DFT results

We ran r2SCAN+U, with Eu²⁺ and U = 5 eV on EuS2 (space group I4/mcm) and found that its lowest empty 4f level in r2SCAN+U is 9.1 eV and its position of the highest occupied 4f level (r2SCAN+U) is -1.2 eV. We ran r2SCAN+U, with Eu²⁺ and U = 5 eV on EuNi4Cu (space group P-6m2, no. 187) and found that its lowest empty 4f level in r2SCAN+U is 8.9 eV and its position of the highest occupied 4f level (r2SCAN+U) is -0.7 eV. When EuSe (space group Pm-3m, no. 221) is calculated with r2SCAN+U, with Eu²⁺ and U = 5 eV, the lowest empty 4f level in r2SCAN+U is 8.8 eV and the position of the highest occupied 4f level (r2SCAN+U) is -1.5 eV. When Eu2AlTaO6 (space group Fm-3m) is calculated with r2SCAN+U, with Eu²⁺ and U = 5 eV, the lowest empty 4f level in r2SCAN+U is 12.5 eV and the position of the highest occupied 4f level (r2SCAN+U) is 1.8 eV. When EuBe3O4 (space group P-62c, no. 190) is calculated with r2SCAN+U, with Eu²⁺ and U = 5 eV, the lowest empty 4f level in r2SCAN+U is 12.6 eV and the position of the highest occupied 4f level (r2SCAN+U) is 1.9 eV. When CaEu2(BO3)2 (space group R-3m, no. 166) is calculated with r2SCAN+U, with Eu²⁺ and U = 5 eV, the lowest empty 4f level in r2SCAN+U is 12.1 eV and the position of the highest occupied 4f level (r2SCAN+U) is 1.3 eV. When Eu3HF5 (space group Imm2) is calculated with r2SCAN+U, with Eu²⁺ and U = 5 eV, the lowest empty 4f level in r2SCAN+U is 12.9 eV and the position of the highest occupied 4f level (r2SCAN+U) is 2.2 eV. We ran r2SCAN+U, with Eu²⁺ and U = 5 eV on Li2EuGeS4 (space group I-42m, no. 121) and found that its lowest empty 4f level in r2SCAN+U is 10.7 eV and its position of the highest occupied 4f level (r2SCAN+U) is 0.2 eV. When Eu(PF6)Br (space group R3m, no. 160) is calculated with r2SCAN+U, with Eu²⁺ and U = 5 eV, the lowest empty 4f level in r2SCAN+U is 12.1 eV and the position of the highest occupied 4f level (r2SCAN+U) is 1.3 eV. When EuI2 (space group Pnma, no. 62) is calculated with r2SCAN+U, with Eu²⁺ and U = 5 eV, the lowest empty 4f level in r2SCAN+U is 10.0 eV and the position of the highest occupied 4f level (r2SCAN+U) is -0.3 eV. We ran r2SCAN+U, with Eu²⁺ and U = 5 eV on EuTa2O6 (space group P4/mmm, no. 123) and found that its lowest empty 4f level in r2SCAN+U is 12.7 eV and its position of the highest occupied 4f level (r2SCAN+U) is 2.0 eV. When EuGaF5 (space group P21, no. 4) is calculated with r2SCAN+U, with Eu²⁺ and U = 5 eV, the lowest empty 4f level in r2SCAN+U is 15.0 eV and the position of the highest occupied 4f level (r2SCAN+U) is 4.0 eV. When Eu2SiS4 (space group P21, no. 4) is calculated with r2SCAN+U, with Eu²⁺ and U = 5 eV, the lowest empty 4f level in r2SCAN+U is 10.7 eV and the position of the highest occupied 4f level (r2SCAN+U) is 0.5 eV. When Li2EuNb2O7 (space group I4/mmm, no. 139) is calculated with r2SCAN+U, with Eu²⁺ and U = 5 eV, the lowest empty 4f level in r2SCAN+U is 12.6 eV and the position of the highest occupied 4f level (r2SCAN+U) is 1.8 eV. We ran r2SCAN+U, with Eu²⁺ and U = 5 eV on EuB2O3F2 (space group P63cm, no. 185) and found that its lowest empty 4f level in r2SCAN+U is 13.7 eV and its position of the highest occupied 4f level (r2SCAN+U) is 2.8 eV. When Li2EuSiO4 (space group I-42m, no. 121) is calculated with r2SCAN+U, with Eu²⁺ and U = 5 eV, the lowest empty 4f level in r2SCAN+U is 12.9 eV and the position of the highest occupied 4f level (r2SCAN+U) is 2.6 eV.